Calculated properties

Calculations on a neutral Ta-site vacancy (V_{Ta}) (3-fold site) in Hf2Ta2C3 in R3m (supercell of 28 atoms) with r2SCAN+SOC (remark: doubtful: the average over energy may be far from the value at the Fermi level itself, and can even change the other way) yield a density of states within about 0.4 eV of the Fermi energy of 0.349 states/eV per atom.
Calculations on pentaniobium trisilicide in Fmmm with WC yield a density of states within about 0.4 eV of the Fermi energy of 0.425 states/eV per atom.
With DFT (r2SCAN), we obtain for neutral antisite Ca on the Y sublattice (Ca_{Y}) in SrCa2YSe4 in P2/m (supercell of 32 atoms) a density of states within about 0.4 eV of the Fermi energy of 0.235 states/eV per atom.
Calculations on VPt4S3Se7 in Cm with DFT-LDA yield a density of states within about 0.4 eV of the Fermi energy of 0.377 states/eV per atom, an electron spin polarization in an energy window around EF of 45.65 % and a largest local spin magnetic moment μ_spin of 1.283 μB.
With hybrid DFT (HSE06), we obtain for Zr10CrSb4As in C2 a density of states within about 0.4 eV of the Fermi energy of 0.643 states/eV per atom.
With HSE12, we obtain for AuAg2Sn in P4/mmm a density of states within about 0.4 eV of the Fermi energy of 0.243 states/eV per atom.
With hybrid DFT (HSE06), we obtain for NbRu2NiAl2 in Amm2 a density of states within about 0.4 eV of the Fermi energy of 0.415 states/eV per atom.
With HISS, we obtain for a neutral Ge-site vacancy (V_{Ge}) in HgGeTe in P3m1 (supercell of 27 atoms) a density of states within about 0.4 eV of the Fermi energy of 0.219 states/eV per atom.
Calculations on a neutral Zn-site vacancy (V_{Zn}) in Sc2Zn3Al in P63/mmc (supercell of 36 atoms) with DFT (r2SCAN) yield a density of states within about 0.4 eV of the Fermi energy of 0.718 states/eV per atom.
With BEEF-vdW, we obtain for a neutral Ga-site vacancy (V_{Ga}) in Sr2Pt2GaAl in C2/c (supercell of 24 atoms) a density of states within about 0.4 eV of the Fermi energy of 0.531 states/eV per atom.
With r2SCAN+rVV10, we obtain for TiNb2Mo3 in P4/mmm a density of states within about 0.4 eV of the Fermi energy of 1.014 states/eV per atom.
Calculations on ZrNbMo2Cr4C4 in I4mm with DFT (PBEsol) yield a density of states within about 0.4 eV of the Fermi energy of 0.625 states/eV per atom, a shear modulus (VRH average) of 156.0 GPa, a Hill Young's modulus EH of 393.9 GPa, a highest zone-center phonon frequency of the computed cell of 720.9 cm-1, an energy of mixing ΔE_mix (reference states: NbMoCr2C2 and ZrMoCr2C2, both in space group P4mm) of -0.997 meV atom⁻¹ and a VRH Poisson's ratio of 0.263.
Calculations on neutral antisite Ti on the Al sublattice (Ti_{Al}) (site 2 of 3) in TiRh4Al3 in P4/mmm (supercell of 32 atoms) with DFT-LDA yield a density of states within about 0.4 eV of the Fermi energy of 0.654 states/eV per atom.
With hybrid DFT (HSE06), we obtain for a neutral interstitial H atom (H_{i}) in Ta8Mo in I4/mmm (supercell of 27 atoms) a density of states within about 0.4 eV of the Fermi energy of 0.953 states/eV per atom.
Calculations on a neutral interstitial F atom (F_{i}) in Ta2WVS8 in Pmm2 (supercell of 24 atoms) with r2SCAN+D3(BJ) yield a density of states within about 0.4 eV of the Fermi energy of 0.422 states/eV per atom, an electron spin polarization in an energy window around EF of 5.61 %, a total spin moment per cell of 0.949 μB and a largest local spin magnetic moment μ_spin of 0.632 μB.
With DFT (r2SCAN), we obtain for Hf substituting for Ta (site 3 of 3) in Ta5Mo4 in P-3m1 (1 in 20) a density of states within about 0.4 eV of the Fermi energy of 0.814 states/eV per atom.
With r2SCAN+SOC, we obtain for neutral antisite Ir on the Au sublattice (Ir_{Au}) in ScIrAu2 in P4/mmm (supercell of 32 atoms) a density of states within about 0.4 eV of the Fermi energy of 0.292 states/eV per atom.
Calculations on a Co-on-Ni substitution (Co_{Ni}) in Ca2Rh3Ni in R-3m (1/4 substitution) with DFT (r2SCAN) yield a density of states within about 0.4 eV of the Fermi energy of 0.761 states/eV per atom, an electron spin polarization in an energy window around EF of -24.16 %, a total spin moment per cell of 5.208 μB and a largest local spin magnetic moment μ_spin of 1.970 μB.
With LDA (VWN), we obtain for ScTiCu4Al2 in P4/mmm a density of states within about 0.4 eV of the Fermi energy of 0.333 states/eV per atom.
Calculations on a neutral P interstitial in BaRu2AsP in I4mm (25-atom cell) with HSE12s yield a density of states within about 0.4 eV of the Fermi energy of 0.260 states/eV per atom.
Calculations on Zr4Ti3N7 in P-1 with HISS yield a density of states within about 0.4 eV of the Fermi energy of 0.304 states/eV per atom.
Calculations on AgRh5Co6Al4 in Cm with DFT (r2SCAN) (remark: doubtful: it relaxed to a cell whose proportions differ from the given one's by over 8%) yield a density of states within about 0.4 eV of the Fermi energy of 0.553 states/eV per atom, an electron spin polarization in an energy window around EF of -49.58 % and a largest local spin magnetic moment μ_spin of 2.185 μB.
Calculations on RuIr in I41/amd with DFT-LDA yield a density of states within about 0.4 eV of the Fermi energy of 0.960 states/eV per atom.
With AM05, we obtain for a Co-on-Si substitution (Co_{Si}) in ZrNi2Si2 in I4/mmm (1/10 substitution) a density of states within about 0.4 eV of the Fermi energy of 0.676 states/eV per atom.